Simulation summary

CoRh7Al8 (space group Fd-3m, #227) (well-separated dopants) was studied in HISS, where its density of states within about 0.4 eV of the Fermi level equals 0.180 states/eV per atom.

Ge replacing Ga (GeGa) in MnAu2Ga (space group Fm-3m, #225) (1 out of 8) was studied in AM05, where its density of states within about 0.4 eV of the Fermi level equals 0.409 states/eV per atom, its spin polarisation near the Fermi level equals -21.63 % and its largest spin moment on one atom equals 3.852 μB.